When a complex of a calcium dopant on a hafnium site and an interstitial hydrogen atom in monoclinic HfO2 (space group P21/c) (net spin 1 μB at charge 0 and 0 μB at charge -1) is calculated with r²SCAN (remark: one charge is never the lowest (negative U); the host also self-traps holes; such energies were too low in their lab check), the vertical photoionization energy (hole release from charge 0) is 1.10 eV.
When the band of the torsion of OH bonded to Hf (one mode per cell) at the reacting site before the step O-Hf(C5H5)(NMe2)(OH)* + H2O → O-Hf(C5H5)(OH)2* + HNMe2 (earlier: HfCp(NMe2)3 binds at O-H and loses NMe2 as HNMe2, then H2O replaces the grafted group's NMe2 with OH, releasing HNMe2) on α-cristobalite SiO2(101) with 4.9 single silanols per nm² (1.6 nm² cell) is calculated with r²SCAN+rVV10 (remark: not checked against measurements; less sure, as it couples to atoms that were held), the infrared intensity (per cell, field normal to the surface) is 45 km/mol.
When an O atom (bonded to 2 In and 1 Ga; to 2 In and 2 Ga without the defect; 2.91 Å from the defect) at an O vacancy holding two H (charge +2; as one H on metal and a hydroxyl; the missing O was bonded to 2 In and 2 Ga; nearest metals Ga at 2.0 Å, In at 2.3 Å, Ga at 2.3 Å, In at 3.0 Å and In at 3.3 Å) in amorphous oxide of In and Ga in the atomic ratio 1:1 is calculated with LAK on r²SCAN geometries (remark: such values missed their lab check; a learned potential made the glass), the quadrupole coupling C_Q of ¹⁷O is 2.66 MHz.
We ran r²SCAN with a full core hole on an O atom (neighbours Zn at 1.93 Å (which has 4 O), Zn at 1.94 Å (4 O), Zn at 1.96 Å (4 O), Zn at 2.05 Å (5 O); 2.56 Å from the defect) at an O vacancy (charge 0; the missing O was bonded to 1 Ga and 3 Zn; nearest metals Ga at 1.4 Å, Zn at 1.6 Å, Zn at 2.2 Å, Zn at 2.3 Å and Zn at 3.2 Å) in amorphous oxide of Ga and Zn in the atomic ratio 1:2 (remark: such values missed their lab check; a learned potential made the glass) and found that its shift of the onset of the O K-edge absorption (relative to the same atom without the defect) is -0.11 eV and its shift of the centroid of the O K-edge absorption (relative to the same atom without the defect) is -0.15 eV.